- monoclinic hafnium oxide, substitutional fluorine on the oxygen site paired with substitutional niobium on the hafnium site, charge 0, spin 1, on the O site with 3 Hf at a mean 2.08 Å, about C1 symmetry, nucleus: Nb with 6 O at 2.09 to 2.27 Å and 1 F at 2.22 Å, part of the defect and with the most spin: r2SCAN on HSE06 geometries (remark: transition-metal guests' couplings missed their lab check; the orbital term is left out, and may be large; in a test radical the isotropic part was over 25% off the all-electron value) axial part (A∥ − A_iso)/2 of the niobium-93 hyperfine tensor -23.3 MHz